Calculated properties

hydrogen-covered GaN(000-1), reaction Zn(C2H5)2(g) + H* → ZnC2H5* + C2H6(g) (exchange with a surface group; the molecule's C atom bonds to the surface group's H atom, and the rest of the molecule stays on the surface) at a surface N atom, H on 3 of every 4 surface atoms, 1.05 nm² slab cell
functional: r2SCAN+rVV10
Bader charge of reacting N (TS): -1.60 e
Bader charge of reacting H (TS): 0.35 e
Bader charge of reacting Zn (TS): 0.93 e
Bader charge of reacting C (TS): -0.34 e

amorphous InGaZnO4 of low density (4.75 g/cm³), O atom (of a hydroxyl; neighbours Ga at 1.87 Å (which has 4 O), In at 2.19 Å (6 O), In at 2.60 Å (5 O); H at 0.993 Å; 0.99 Å from the defect) at interstitial H (charge +1; as a hydroxyl; nearest metals Ga at 2.3 Å, Ga at 2.6 Å, In at 2.7 Å, Ga at 2.9 Å and Ga at 3.1 Å), 1 eV broadening, energy scale calibrated to ZnO's measured peak
functional: LAK with a full core hole on r2SCAN geometries
remark: such values missed their lab check; a learned potential made the glass; includes a lasting rearrangement of the glass
oxygen K-edge photoabsorption onset (defined by σ reaching 0.25 Mb): 533.76 eV
intensity-weighted mean energy of the O K-edge absorption (528–548 eV): 539.73 eV
O K-edge XANES peak energy (peak 1 of 3): 536.9 eV
O K-edge photoabsorption peak location (no. 2 of 3): 540.1 eV
O K-edge absorption peak energy (3rd of 3 peaks): 544.3 eV

amorphous In-Ga-Zn oxide (In:Ga:Zn = 5:1:3), O atom (bonded to 3 In and 1 Zn; 3.58 Å from the defect) at interstitial H (charge -1; as H on metal; nearest metals Zn at 1.7 Å, In at 1.9 Å, In at 2.7 Å, In at 3.3 Å and Ga at 3.3 Å)
functional: r2SCAN meta-GGA
remark: such values missed their lab check; a learned potential made the glass; usually not the lowest form at this charge
C_Q(¹⁷O): 1.70 MHz
asymmetry η<sub>Q</sub> of the quadrupole coupling tensor: 0.66

alpha-aluminum oxide, C–F defect pair (C<sub>O</sub>–F<sub>O</sub>), charge +1, spin 1, about C1 symmetry, nucleus: Al with 4 O at 1.80 to 1.91 Å, 1 F at 1.97 Å and 1 C at 2.09 Å, 2.09 Å from the atom with the most spin
functional: DD-PBE0 on HSE06 geometries
remark: the ground state is unsure; the isotropic part lacks core polarization
a<sub>iso</sub>(²⁷Al): 44.7 MHz
²⁷Al anisotropic hyperfine constant b (A∥ = a + 2b): 7.42 MHz

aqueous-phase oxidation of the Ge-Ge bond of GeH<sub>2</sub>(OH)-GeH<sub>3</sub> (Ge cluster model) by H<sub>2</sub>O<sub>2</sub> + HCl, 3 extra explicit H2O, preassociated etchant at 1 mol/L, multistep oxidation
functional: B3LYP-D4/C-PCM
remark: this method missed its lab check; ωB97M-V's barriers for Ge and SiGe are far above those from measured etch rates
Gibbs free energy increase at 25 °C between the two points that define the ωB97M-V barrier: 90.9 kJ mol⁻¹

amorphous indium-gallium oxide (3:1 In:Ga), O atom (bonded to 3 In; to 3 In and 1 Ga without the defect; 2.95 Å from the defect) at an O vacancy holding one H (charge +1; as H on metal; the missing O was bonded to 4 In; nearest metals In at 2.2 Å, In at 2.4 Å, In at 2.6 Å, In at 2.7 Å and Ga at 2.9 Å)
functional: r2SCAN meta-GGA
remark: not checked against measurements; a learned potential made the glass; without the cell's charged background, about 0.2 eV higher per unit of positive charge; with the core hole its sign may differ
O 1s binding energy shift in the initial-state approximation, relative to the O mean in the pristine film: -0.59 eV
initial-state O 1s core-level binding energy shift relative to the same atom in the defect-free structure: -0.14 eV

Al2SbAs (P-4m2), N on Sb's site, an ordered alloy, with the pure elements as reservoirs
functional: r2SCAN+rVV10 with HSE06 band edges
remark: not checked against measurements
formation energy with the Fermi level at midgap: -0.37 eV
preferred defect charge q with the electron chemical potential at mid-gap: 0.00 e

splitting of surface-bound TaI<sub>2</sub> into adsorbed TaI and one iodine adatom on the aluminum-terminated (110) face of Al<sub>3</sub>Ta precovered with 9.3 carbon atoms per square nanometer, slab cell with a surface area of 1.4 nm²
functional: rev-vdW-DF2
remark: this method missed its lab check on clean surfaces' barriers; the surface itself rearranges; the layer rearranges into a lower form than its reference; a pose with a barely broken bond is lower; an adsorbed state may be short-lived; the layer has a lower arrangement that the search missed; counts from the reactant's rearranged layer; the top may be too high, as its layer is in a higher form than the reactant's; the search may have missed a lower arrangement of the layer; may include a further rebuilding of the surface
barrier height from the adsorbed reactant to the transition state: 0.62 eV

amorphous In-Zn oxide (In:Zn = 1:3), O atom (bonded to 3 In and 1 Zn; 3.53 Å from the defect) at an O vacancy holding two H (charge +2; as one H on metal and a hydroxyl; the missing O was bonded to 3 In and 1 Zn; nearest metals Zn at 1.7 Å, In at 2.0 Å, In at 2.6 Å, In at 3.0 Å and In at 3.6 Å)
functional: HSE06 on r2SCAN geometries
remark: such values missed their lab check; a learned potential made the glass
C_Q(¹⁷O): -1.77 MHz

(101) surface of α-cristobalite SiO<sub>2</sub> with a single-silanol density of 4.9 nm⁻², Cl atom (in C6H18ClSb2Si2; bonded to Sb) of the adsorbed product of the step O-SbCl2* + Sb(SiMe3)3 → O-SbCl(Sb(SiMe3)2)* + SiMe3Cl (earlier: SbCl3 binds at O-H and loses Cl as HCl), at a coverage of 0.61/nm²
functional: r2SCAN+rVV10
remark: the product may have lower forms
length of the Cl–Sb bond: 2.44 Å
height above the topmost non-hydrogen atom of the adsorbate-free surface: 2.2 Å

amorphous gallium-zinc oxide (1:5 Ga:Zn), O atom (bonded to 1 Ga and 2 Zn; 3.23 Å from the defect) at interstitial H (charge -1; as H on metal; nearest metals Zn at 1.7 Å, Zn at 1.7 Å, Zn at 2.2 Å, Zn at 2.8 Å and Zn at 3.4 Å)
functional: LAK on r2SCAN geometries
remark: such values missed their lab check; a learned potential made the glass; usually not the lowest form at this charge; the sign means little, as η is near 1
C_Q(¹⁷O): -3.55 MHz

isolated Mo adatom on Al(111) with 25% W in the top layer
functional: DFT (PBEsol)
remark: not checked against measurements; a lower route may have been missed; the adatom is partly embedded, or the surface buckles under it; the added element's arrangement is assumed
activation energy for adatom hopping along the easiest direction: 2.376 eV

zinc-blende cadmium telluride, Cr incorporated on the Cd sublattice, M<sub>tot</sub> = 4 μ_B at q = 0, M<sub>tot</sub> = 5 μ_B at q = -1
functional: HSE06 hybrid DFT
acceptor ionization energy (0/-): 1.35 eV
(0/-) CTL below the CBM: 0.16 eV
measured: CdTe (F-43m): defect level above the valence band 1.3 eV (for Cr, single acceptor (0/-))

Hf<sub>0.5</sub>Zr<sub>0.5</sub>O<sub>2</sub> (orthorhombic, Pca21, polar) with 1.56% of the anions replaced by S, zero pressure, one Hf<sub>16</sub>Zr<sub>16</sub>O<sub>63</sub>S SQS
functional: DFT (PBEsol)
remark: not checked against measurements
calculated band-gap energy (counting any defect levels): 3.27 eV

bare W(110), surface W atom (bonded to 10 W, and to O and C of the adsorbate; 0.1 Å above the adsorbate-free surface's top heavy atom; one of 5 alike) beside the adsorbed product of the step W(CO)5* → W(CO)4* + CO* (earlier: W(CO)6 dissociates at its bond to CO), coverage 0.88 per nm²
functional: PBEsol ΔSCF on r2SCAN+rVV10 geometries
remark: its lab check passed, but had no case like this; the product may have lower forms
W 4f7/2 binding energy (referenced to the Fermi level, calibrated to one measured line): 31.55 eV
tungsten 4f7/2 core-electron binding energy shift (ΔCEBE) from the same level in the substrate: 0.16 eV

fluorosilicate glass (SiOF) with 7 atomic percent fluorine (model composition Si<sub>36</sub>F<sub>8</sub>O<sub>68</sub>), reaction Si-O + HBr → Si-Br + H-O of one molecule with one Si-O bond, minimum from a search over such bonds
functional: r2SCAN on r2SCAN+rVV10 geometries
remark: barely checked against measurements; the glass is a bond-switching model; probably about 0.2 eV too low, to judge by coupled cluster on molecules
barrier height ΔE‡ relative to the infinitely separated molecule and glass: 1.27 eV

zinc-blende ZnS (F-43m), vacancy of S next to interstitial H, charge -1, atom: S with 4 Zn at 2.31 to 2.69 Å, 3.6 Å from the defect
functional: r2SCAN ΔSCF
remark: such values missed their lab check, which had only other elements
ΔBE(S 2p) vs. defect-free bulk: -0.59 eV
S 2p BE shift due to initial-state effects, relative to the perfect lattice: -0.50 eV
final-state contribution to the S 2p core-level shift relative to the perfect crystal: -0.09 eV

single Br-for-Si substitution 0.5 Å deep in the Si/Ti-terminated C54-TiSi<sub>2</sub>(131) slab, unit cell with a < b < c, Br leaves the site during geometry optimization
functional: rev-vdW-DF2
remark: this method missed its lab check on pure metals; metastable, as the impurity lies lower away from the site
incorporation energy of Br in place of Si (Br supplied by gaseous HBr minus ½ H<sub>2</sub>, displaced atom going to crystalline Si): 0.05 eV
E<sub>seg</sub> (vs. equivalent site 4.6 Å deep, negative when this site is preferred): -1.58 eV

amorphous gallium-zinc oxide (5:1 Ga:Zn), O atom (neighbours Ga at 1.81 Å (which has 4 O), Ga at 1.87 Å (3 O), Ga at 2.12 Å (5 O); 3.41 Å from the defect) at an O vacancy holding one H (charge 0; as H on metal; the missing O was bonded to 2 Ga and 2 Zn; nearest metals Zn at 1.8 Å, Ga at 1.9 Å, Ga at 2.0 Å, Zn at 2.2 Å and Ga at 3.3 Å)
functional: HSE06 on r2SCAN geometries
remark: a learned potential made the glass; it may ionize in a larger cell; this form is never the stable one in HSE06
N<sub>s</sub>↑ − N<sub>s</sub>↓ in the atom's PAW sphere: 0.011 electrons
spin-up minus spin-down p occupancy of the atom's PAW sphere: 0.037 electrons

As on Al's site near the interface of Al2O3 on cation-terminated In0.5Ga0.5As(001), 5.8 Å into the amorphous Al2O3 from interface 1, the upper cation-terminated (001) face of In0.5Ga0.5As against Al2O3, at a site bonded to 5 O
functional: HISS
remark: one site in one model; one charge is only metastable; the same calculation in HSE06 missed its lab check
thermodynamic charge transition level ε(+2/+1) referenced to the In<sub>0.5</sub>Ga<sub>0.5</sub>As valence band maximum: 1.19 eV

H<sub>3</sub>O⁺-mediated W–O bond hydrolysis in WO<sub>2</sub>(OH)–OWO<sub>2</sub>OH (WO<sub>3</sub> cluster model) in aqueous solution, microsolvated with 1 extra H2O, 1 mol·L⁻¹ etchant, hydrolysis mechanism
functional: r2SCAN-D4/SMD//B3LYP-D4
remark: this method missed its lab check; in ωB97M-V/SMD it lies below a neighboring minimum, so is no barrier from that side; includes the metal's uptake of water; the metal may hold too few waters; with so few waters the separated reactants lie too high, so the etchant seems too reactive; forms with a further bridge, which can be much lower, were left out
Gibbs free energy of activation for W–O bond cleavage at 25 °C relative to the separated reactants: 46.3 kJ mol⁻¹

nickel (Ni) (Fm-3m), open step along [11-2] on the (111) surface, stepped (132) face without reconstruction, monolayer steps, 4.9 Å terrace width, 9-coordinate Ni atom counting bonds up to 2.94 Å
functional: DFT (PBEsol)
z − z<sub>bulk</sub> (z along the outward normal of the vicinal surface): -0.02 Å
average bond length change relative to bulk: -0.8 %
occupied d-band center relative to the Fermi level: -1.83 eV
local magnetic moment: 0.69 μ_B

Si3N4 on Si(001), N atom (bonded to 3 Si at 1.76 to 1.86 Å; 5.2 Å from the defect's centre; 0.1 Å into the amorphous Si3N4 from the interface) at interstitial H (charge +1; 0.4 Å into the Si from the interface) in a stack
functional: r2SCAN ΔSCF on HSE06 geometries
remark: atoms' shifts narrowly missed their lab check; one small model of the interface
N 1s binding energy shift relative to the average inside the defect-free amorphous Si<sub>3</sub>N<sub>4</sub>: -0.07 eV

amorphous HfO2 on amorphous Al2O3, O atom (bonded to 4 Hf at 2.05 to 2.37 Å; 2.3 Å from the defect's centre; 2.4 Å into the amorphous HfO2 from the interface) at interstitial H (charge -1; 3.5 Å into the amorphous HfO2 from the interface) in a stack
functional: HSE06 ΔSCF
remark: atoms' shifts narrowly missed their lab check; one small model of the interface; includes a wider rearrangement of the stack
O 1s chemical shift relative to the same atom in the absence of the defect: 0.12 eV

formation of CHC* and H* from C<sub>2</sub>H<sub>2</sub>* on the Al/Rh-terminated RhAl(110) slab with Al preadsorbed at an areal density of 15.8 nm⁻², slab cell with a surface area of 1.01 nm²
functional: harmonic transition-state theory on optB88-vdW//rev-vdW-DF2
remark: the same calculation in rev-vdW-DF2 missed its lab check on clean surfaces' barriers; the surface itself rearranges
200 °C forward rate constant, log10(k/s⁻¹): -3.0
300 °C forward rate constant, log10(k/s⁻¹): -0.2
400 °C forward rate constant, log10(k/s⁻¹): 1.8
log10 of the fraction of gas-phase collisions with the surface that lead to reaction at 300 °C: -0.2

Ruddlesden-Popper Sr4Ti3O10 with 1 Ca for Sr in 2 formula units, stress-free, space group P1, the ideal Ruddlesden-Popper cell's axes a ≤ b, single domain at 0 K and fixed strain
functional: r2SCAN+rVV10 with PBEsol's Born charges and ε∞
remark: this method missed its lab check; the cell is polar, so this may be a frozen ferroelectric's response
ΔD/(ε<sub>0</sub> ΔE) along a between E = ±1 MV/cm: 142
P<sub>ind</sub> at 1 MV/cm along the less polarizable of +a and −a: 12.25 μC/cm²
dielectric energy density under 1 MV/cm applied in the less polarizable sense along a: 5.04 J/cm³
P<sub>ind</sub> at 1 MV/cm along the more polarizable of +a and −a: 12.80 μC/cm²
W<sub>st</sub> (1 MV/cm, E ∥ a, softer sense): 5.27 J/cm³

amorphous In-Ga-Zn-O (In:Ga:Zn = 1:1:4), O atom (of a hydroxyl; neighbours Zn at 2.03 Å (which has 4 O), Zn at 2.12 Å (5 O), In at 2.14 Å (5 O); H at 0.995 Å; 1.0 Å from the defect) at interstitial H (charge +1; as a hydroxyl; nearest metals Zn at 2.4 Å, Zn at 2.4 Å, Zn at 2.4 Å, Zn at 2.6 Å and In at 2.7 Å)
functional: r2SCAN meta-GGA
remark: such values missed their lab check; a learned potential made the glass; includes a lasting rearrangement of the glass
C_Q(¹⁷O): -4.59 MHz
asymmetry η<sub>Q</sub> of the quadrupole coupling tensor: 0.72

cubic indium phosphide (F-43m), Mg–vacancy defect pair (Mg<sub>In</sub>–V<sub>P</sub>), charge +1, spin 1/2, about C3v symmetry, nucleus: P with 4 In at 2.52 to 2.59 Å, 2.52 Å from the atom with the most spin, mean of 3 alike
functional: DD-PBE0 on HSE06 geometries
remark: this charge is never the stable one; the isotropic part lacks core polarization
A<sub>iso</sub>(³¹P): 12.4 MHz
dipolar ³¹P hyperfine coupling T (A∥ = A<sub>iso</sub> + 2T): 9.73 MHz

amorphous ZrO<sub>2</sub> with one added Sn atom, q = +2 e, Fermi level in mid-gap, arithmetic mean over the global-minimum sites of the cells
functional: r2SCAN+rVV10 on r2SCAN geometries
remark: not checked against measurements; a learned potential made the glass
solution energy relative to bulk Sn: -0.27 eV
E<sub>sol</sub> vs. isolated Sn atom: -3.66 eV

c-boron nitride, Be–C defect pair (Be<sub>B</sub>–C<sub>N</sub>), C3v-symmetric defect, net charge -1
functional: PBEsol at r2SCAN's lattice
⟨d(C–B)⟩ over 3 B neighbors of the defect C: 1.543 Å
⟨d(Be–N)⟩ over 3 N neighbors of the defect Be: 1.628 Å

monoclinic hafnia (P2<sub>1</sub>/c), Y–F defect pair (Y<sub>Hf</sub>–F<sub>i</sub>), net charge -2 e
functional: r2SCAN meta-GGA
remark: such values missed their lab check
initial-state ΔBE(O 1s) vs. defect-free crystal (single atom at r = 1.9 Å from defect center): -1.09 eV
initial-state ΔBE(O 1s) vs. defect-free crystal (single atom at r = 2.0 Å from defect center): -0.89 eV
initial-state ΔBE(O 1s) vs. defect-free crystal (single atom at r = 2.5 Å from defect center): -0.56 eV
initial-state ΔBE(O 1s) vs. defect-free crystal (single atom at r = 2.7 Å from defect center): -0.64 eV
initial-state O 1s core-level binding energy shift relative to the pristine crystal, averaged over 2 atoms at 3.0 Å from the defect center (lower value of 2 inequivalent site types at that distance): -0.59 eV
initial-state ΔE<sub>B</sub>(O 1s) w.r.t. perfect crystal (one atom at r = 3.0 Å from defect center, higher-valued of 2 site types at this r): -0.29 eV

4H-silicon carbide, vanadium incorporated on the Si sublattice complexed with the C vacancy, 4H polytype, charge +1, spin 1, on the hexagonal site of C and the hexagonal site of Si, about C3v symmetry, nucleus: V with 3 C at 2.01 to 2.02 Å, part of the defect and with the most spin
functional: PBEsol on HSE06 geometries
remark: transition-metal guests' couplings missed their lab check; the orbital term is left out, and may be large
⁵¹V isotropic HFCC: -37.9 MHz
b(⁵¹V) (A<sub>∥</sub> = a + 2b): 2.50 MHz